DFT results

SrY2Se3 (P-3m1) / r²SCAN+rVV10 / intensity reflection coefficient at 450 nm 7 % / intensity reflection coefficient at 550 nm 32 % / intensity reflection coefficient at 633 nm 60 % / intensity reflection coefficient at 650 nm 63 %
Hf2RhCu (P4/mmm) / DFT-r2SCAN / intensity reflection coefficient at 450 nm 40 % / intensity reflection coefficient at 550 nm 49 % / intensity reflection coefficient at 633 nm 59 % / intensity reflection coefficient at 650 nm 60 %
VMn2Al3 (P4mm) / DFT-r2SCAN / intensity reflection coefficient at 450 nm 52 % / intensity reflection coefficient at 550 nm 50 % / intensity reflection coefficient at 633 nm 49 % / intensity reflection coefficient at 650 nm 51 %
Pd5Si (Cm) / DFT-r2SCAN / intensity reflection coefficient at 450 nm 51 % / intensity reflection coefficient at 550 nm 56 % / intensity reflection coefficient at 633 nm 61 % / intensity reflection coefficient at 650 nm 62 %
ScNiB2 (Pnma) / DFT-r2SCAN / intensity reflection coefficient at 450 nm 45 % / intensity reflection coefficient at 550 nm 55 % / intensity reflection coefficient at 633 nm 63 % / intensity reflection coefficient at 650 nm 63 %
Pd2GaAl8 (C2/m) / DFT-r2SCAN / intensity reflection coefficient at 450 nm 72 % / intensity reflection coefficient at 550 nm 69 % / intensity reflection coefficient at 633 nm 68 % / intensity reflection coefficient at 650 nm 68 %
Pd8Sb2S (C2/m) / DFT-r2SCAN / intensity reflection coefficient at 450 nm 46 % / intensity reflection coefficient at 550 nm 48 % / intensity reflection coefficient at 633 nm 52 % / intensity reflection coefficient at 650 nm 53 %
La3Rh2Ge7 (Cmmm) / DFT-r2SCAN / intensity reflection coefficient at 450 nm 51 % / intensity reflection coefficient at 550 nm 53 % / intensity reflection coefficient at 633 nm 55 % / intensity reflection coefficient at 650 nm 55 %
La2Ru3RhSi4 (P-4m2) / DFT-r2SCAN / intensity reflection coefficient at 450 nm 40 % / intensity reflection coefficient at 550 nm 47 % / intensity reflection coefficient at 633 nm 46 % / intensity reflection coefficient at 650 nm 47 %
Sr6IrCu (C2/m) / r²SCAN+rVV10 / intensity reflection coefficient at 450 nm 45 % / intensity reflection coefficient at 550 nm 56 % / intensity reflection coefficient at 633 nm 58 % / intensity reflection coefficient at 650 nm 58 %
Nb4C3P (P63/mmc) / DFT-r2SCAN / intensity reflection coefficient at 450 nm 51 % / intensity reflection coefficient at 550 nm 62 % / intensity reflection coefficient at 633 nm 65 % / intensity reflection coefficient at 650 nm 66 %
Sr3Sn2Si2 (Immm) / DFT-r2SCAN / intensity reflection coefficient at 450 nm 44 % / intensity reflection coefficient at 550 nm 33 % / intensity reflection coefficient at 633 nm 29 % / intensity reflection coefficient at 650 nm 28 %
SrCu6Ga6 (Immm) / DFT-r2SCAN / intensity reflection coefficient at 450 nm 65 % / intensity reflection coefficient at 550 nm 67 % / intensity reflection coefficient at 633 nm 67 % / intensity reflection coefficient at 650 nm 67 %
HfRh5Si (P4/mmm) / DFT-r2SCAN / intensity reflection coefficient at 450 nm 57 % / intensity reflection coefficient at 550 nm 49 % / intensity reflection coefficient at 633 nm 55 % / intensity reflection coefficient at 650 nm 57 %
SrPtZn2Ga (Imm2) / DFT-r2SCAN / intensity reflection coefficient at 450 nm 56 % / intensity reflection coefficient at 550 nm 61 % / intensity reflection coefficient at 633 nm 65 % / intensity reflection coefficient at 650 nm 66 %
Ta2WAu (Cmmm) / DFT-r2SCAN / intensity reflection coefficient at 450 nm 53 % / intensity reflection coefficient at 550 nm 59 % / intensity reflection coefficient at 633 nm 59 % / intensity reflection coefficient at 650 nm 60 %
Ba4PdCu3 (Pmm2) / DFT-r2SCAN / intensity reflection coefficient at 450 nm 42 % / intensity reflection coefficient at 550 nm 45 % / intensity reflection coefficient at 633 nm 51 % / intensity reflection coefficient at 650 nm 52 %
Hf5Ga2Bi (I4/mcm) / DFT-r2SCAN / intensity reflection coefficient at 450 nm 42 % / intensity reflection coefficient at 550 nm 45 % / intensity reflection coefficient at 633 nm 47 % / intensity reflection coefficient at 650 nm 47 %
Li6LaPd2 (P4/mmm) / DFT-r2SCAN / intensity reflection coefficient at 450 nm 51 % / intensity reflection coefficient at 550 nm 56 % / intensity reflection coefficient at 633 nm 66 % / intensity reflection coefficient at 650 nm 68 %
Cr2FeIr (Immm) / DFT-r2SCAN / intensity reflection coefficient at 450 nm 61 % / intensity reflection coefficient at 550 nm 62 % / intensity reflection coefficient at 633 nm 58 % / intensity reflection coefficient at 650 nm 58 %
Hf4PtGa3 (Pmm2) / DFT-r2SCAN / intensity reflection coefficient at 450 nm 43 % / intensity reflection coefficient at 550 nm 49 % / intensity reflection coefficient at 633 nm 52 % / intensity reflection coefficient at 650 nm 52 %
Ca2Ag3Al5 (P-4m2) / DFT-r2SCAN / intensity reflection coefficient at 450 nm 67 % / intensity reflection coefficient at 550 nm 62 % / intensity reflection coefficient at 633 nm 63 % / intensity reflection coefficient at 650 nm 62 %
AgBi2IrO6 (R3) / DFT-r2SCAN / intensity reflection coefficient at 450 nm 18 % / intensity reflection coefficient at 550 nm 18 % / intensity reflection coefficient at 633 nm 16 % / intensity reflection coefficient at 650 nm 15 %
ScFe2 (Fd-3m) / DFT-r2SCAN / intensity reflection coefficient at 450 nm 53 % / intensity reflection coefficient at 550 nm 58 % / intensity reflection coefficient at 633 nm 61 % / intensity reflection coefficient at 650 nm 61 %